- Ti3WZn2 in P4/mmm, Au substituting for Zn, 1 in 8: vdW-DF2 (remark: doubtful: it includes the strain energy of another functional's geometry) substitutional energy -0.07 eV